Simulation summary

DFT (PBEsol) predicts that Ni2CuAl2 (space group R3m) has a bulk modulus of 154 GPa. PET-OMat-S (machine-learned potential) predicts that Sr2NiCu (space group P6_3/mmc, #194) has a bulk modulus of 28 GPa. DFT (PBEsol) predicts that Sr4MgZnSb4 (space group Cm, #8) has a bulk modulus of 35 GPa. DFT (PBEsol) gives V3Rh7 (space group C2/m, #12) a bulk modulus of 277 GPa. DFT (PBEsol) predicts that Hf2NbSb (space group P4/mmm, #123) has a bulk modulus of 137 GPa. rigid-ion Morse (force field) predicts that Mg3ZnGe2O8 (space group R-3m) has a bulk modulus of 173 GPa. r2SCAN meta-GGA predicts that Sc2GeSe (space group P4/mmm, #123) has a bulk modulus of 85 GPa. r²SCAN+rVV10 gives Mo3S4Te2 (space group Cm) a bulk modulus of 50 GPa. DFT (PBEsol) predicts that Au3ZnSn3 (space group R-3) has a bulk modulus of 62 GPa. EAM (force field) gives Ta8PdPt (space group P-1, #2) a bulk modulus of 184 GPa. r2SCAN meta-GGA gives CsAgSnCl6 (space group P312, #149) a bulk modulus of 14 GPa. PET-OMat-S (machine-learned potential) gives ZnIn2Se3S (space group Cm, #8) a bulk modulus of 36 GPa. PET-MAD-S 1.6 (machine-learned potential) predicts that CdIrAlSn (space group Cmc2_1, #36) has a bulk modulus of 103 GPa. PET-OMat-S (machine-learned potential) gives MgZrPdZn (space group F-43m) a bulk modulus of 103 GPa. DFT (PBEsol) predicts that Nb2Mo (space group I4/mmm, #139) has a bulk modulus of 213 GPa. MACE-MPA-0 (machine-learned potential) predicts that In4GaPAs4 (space group Cm, #8) has a bulk modulus of 57 GPa. DFT (PBEsol) predicts that Ti2Nb2CN3 (space group P4mm, #99) has a bulk modulus of 311 GPa. DFT (PBEsol) predicts that Ca2Zn3 (space group Immm, #71) has a bulk modulus of 45 GPa. HSE06 hybrid DFT gives chalcopyrite CuAlSe2 (space group I-42d) a bulk modulus of 71 GPa. Experimentally, it has a bulk modulus of 84 GPa (chalcopyrite). SevenNet-0 (machine-learned potential) predicts that BaV2CoO8 (space group P-3, #147) (remark: doubtful: it relaxed to a cell whose proportions differ from the given one's by over 8%) has a bulk modulus of 27 GPa. MACE-MPA-0 (machine-learned potential) gives Y4Ag4TeSe7 (space group P3m1) a bulk modulus of 58 GPa. DFT (PBEsol) gives Li4CuNCl2 (space group Immm, #71) a bulk modulus of 41 GPa. SevenNet-0 (machine-learned potential) gives InBiTe2 (space group R3m, #160) a bulk modulus of 28 GPa. Stillinger-Weber (force field) predicts that Zn4SeTe2S (space group Cm) has a bulk modulus of 83 GPa.